Computed values

| formula | symmetry | case | expt. | theory | remark | result |
|---|---|---|---|---|---|---|
| hexagonal Ta6FeBi2 | P-62m, no. 189 | - | - | TM | - | volume 18.5 Å³ per atom |
| tetragonal PbGe9 | I-4m2, no. 119 | +1% biaxial strain in the (100) plane, other dimensions held | - | r2SCAN | - | density of states within about 0.2 eV of the Fermi level 0.054 states/eV per atom; energy relative to the unstrained cell 1.926 meV/atom; mean in-plane stress, positive in tension 1.428 GPa |
| trigonal KCdBiBr6 | P312, no. 149 | - | - | DD-RSH-CAM | - | calculated band gap 5.41 eV |
| rhombohedral Pb4SnS3Te2 | R3m, no. 160 | - | - | r2SCAN+rVV10 | - | mean electron mass 0.15 electron masses |
| Ag8InSn2 | C2/m | - | - | r2SCAN | without LO-TO splitting | top optical phonon 136 cm⁻¹ |
| orthorhombic UMo2 | Cmcm, no. 63 | - | - | r2SCAN | - | density of states within about 0.4 eV of the Fermi level 1.750 states/eV per atom |
| monoclinic Sn7Se6Te | C2/m, no. 12 | - | - | r2SCAN | - | mean distance from the Sn site to its 6 nearest neighbours 3.037 Å |
| rhombohedral LuSc3Ru6Ni2 | R3m, no. 160 | - | - | r2SCAN | - | energy of formation -0.43 eV per atom |
| tetragonal PbCrF6 | I4/mmm, no. 139 | on the lattice of PbMoF6 | - | r2SCAN | - | calculated band gap 0.00 eV |
| nickel | - | -0.75% uniaxial strain along [111] | unstrained Ni (fcc, Fm-3m): saturation moment per atom = 0.61 μB | LDA | - | net moment 0.58 μB per atom |
| monoclinic ordered MoTa0.5Nb0.5As3 | Cm, no. 8 | at 12 GPa | - | PBEsol | - | density of states within about 0.2 eV of the Fermi level 0.391 states/eV per atom |
| monoclinic InAuAs2 | C2/m, no. 12 | +1.6% biaxial strain in the (001) plane | - | r2SCAN | - | longest distance from As to its first shell of neighbours 2.561 Å; strain normal to the (001) plane -1.695 % |